DFT results

zirconium titanium tin silicide (Zr3Ti3Sn2Si) (P-62m) by r2SCAN+D3(BJ)-ATM => formation energy per atom -0.70 eV/atom
InGa2Al2N5 (I4mm), (110) surface, 6.4 Å film by HSE => theoretical band gap E_g 1.34 eV
Cs2AsPS6 (Imm2) by HSE => volumetric mass density 2.779 g cm⁻³, mean nearest-neighbour (NN) spacing 2.393 Å, unit-cell edge length a 7.367 Å, lattice constant b 9.336 Å, lattice constant c 9.802 Å, average nearest-neighbor distance around P (CN = 4) 2.052 Å
Ba2PdCuP2 (P-6m2), neutral Pd vacancy, 24-atom cell, from the pure elements by r²SCAN => E_form 1.22 eV
Sr5S4Se (C2/m), (100) surface, 12.3 Å film by r²SCAN => VBM depth below vacuum 3.53 eV
intermetallic Mn2FeCo (I-4m2), neutral iron vacancy defect (Vac_Fe), 32-atom simulation cell by GGA-PBEsol (remark: doubtful) => average outward movement of the atoms coordinating the defect site -0.017 Å, largest displacement of a host atom 0.044 Å
ordered Ba0.25Sr0.75O (Amm2) by HSE => theoretical band gap E_g 3.36 eV
rock salt titanium(IV) carbide (Fm-3m), lanthanum replacing titanium (La_Ti), substituted fraction x = 1/16 by WC (remark: doubtful: it includes the strain energy of another functional's geometry) => substitution energy 6.82 eV
CdI2-type hafnium(IV) selenide, two-dimensional crystal, 2 ML by r2SCAN+D3(BJ) => CBM effective mass 0.38 m_0
ordered W0.75Mo0.25Se1.25Te0.75 (P1), neutral selenium-on-tellurium antisite (Se_Te) (next to 3 W), 24-atom cell, μ_i = μ_i(pure element) by HSE (remark: doubtful: it includes the strain energy of another functional's geometry) => E_form -0.76 eV
Te6Se17IO6 (P1) by N12 (remark: doubtful: the moment doesn't fit the electron count, so bands are partly filled on this k-mesh) => theoretical largest gap near E_F 0.558 eV, theoretical electronic gap between occupied and empty levels 0.000 eV
ordered In0.4Al0.6P (Cm), cadmium replacing aluminum (Cd_Al) (site 2 of 3), substituted fraction x = 1/9 by GGA-PBEsol => substitution energy 1.82 eV
Ni7Cu2 (P-62m) by GGA-PBEsol => net magnetization 0.40 μ_B/atom
intermetallic SrIr2In2 (P4/nmm), (100) face, 6.7 Å slab by r²SCAN => mean nearest-neighbour (NN) spacing 2.703 Å, film thickness t from the outermost nuclear positions 4.926 Å, minimum distance between any two atoms 2.489 Å
magnesium cadmium zinc selenide (MgCd2Zn3Se6) (Cm), gallium replacing cadmium (Ga_Cd) (site 2 of 2), substituted fraction x = 1/6 by r²SCAN (remark: doubtful) => substitution energy 1.19 eV
La9ScSn2 (P4/mmm), neutral Sn vacancy, 24-atom cell, from the pure elements by PET-OMat-S (machine-learned potential) => E_form 3.21 eV